Computed values

Compound & Symmetry & Theory & Dissociative adsorption barrier of gas-phase H$_2$O (MLIP, on MLIP-relaxed structures) [eV] & H$_2$O dissociation barrier from the adsorbed state, with energies and relaxed structures from a machine-learned interatomic potential [eV] \\
\hline
AuPt$_5$(001) & C2/m & PET-MAD (on structures that it relaxed, not DFT) & 0.36 & 0.96 \\
AuPt$_9$(31$\bar{1}$) & C2/m & PET-MAD (on structures that it relaxed, not DFT) & 0.49 & 0.89 \\